Simulation summary

Task: estimate the SevenNet-0 (machine-learned potential) result for SnPtO4 (Cmmm).
Answer: ΔEf -1.05 eV atom⁻¹

Q: What does mBEEF give for Co2AgCu2 (P3m1) (remark: doubtful: it includes the strain energy of another functional's geometry)?
A: The ΔEf is 0.16 eV atom⁻¹.

Task: estimate the LDA result for Sn3Si5C4Ge4 (Cm) (remark: doubtful: it includes the strain energy of another functional's geometry).
Answer: ΔEf 0.30 eV atom⁻¹

Q: What does PET-OMat-S (machine-learned potential) give for Ti2CuAlPt (Amm2)?
A: The ΔEf is -0.54 eV atom⁻¹.